Simulation summary

A Ga atom (bonded to 5 O at 1.86 to 1.96 Å) in a-InGaZnO4 (defect-free, melt-quenched sample 6) was studied in HSE06 on r²SCAN geometries (remark: such values missed their lab check; a learned potential made the glass), where its quadrupole coupling C_Q of ⁷¹Ga equals 11.8 MHz.